Simulation summary

At the optB88-vdW on rev-vdW-DF2 geometries level, an ordered monolayer of the thiol C11H24S (R-SH → RS* + ½ H2, R = undecyl) on pristine (0001) facet of Ru (remark: not checked against measurements; a small difference, which magnifies errors) shows a ΔE per added molecule (3.97 → 4.54 molecules/nm², ΔE < 0 favorable) of -3.1 eV and a ΔE per added molecule (4.54 → 5.29 molecules/nm², ΔE < 0 favorable) of -3.0 eV.
According to rev-vdW-DF2, an ordered monolayer of the aminosilane C6H17NSi (O-H* + R-SiMe2(NMe2) → O-SiMe2R* + HNMe2, R = ethyl) on hydroxylated (0001) surface of α-quartz SiO2 (geminal silanols, 9.7 OH/nm²) (remark: not checked against measurements; a small difference, which magnifies errors) has a ΔE per added molecule (1.95 → 2.44 molecules/nm², ΔE < 0 favorable) of -0.7 eV and a ΔE per added molecule (2.44 → 3.25 molecules/nm², ΔE < 0 favorable) of 0.7 eV.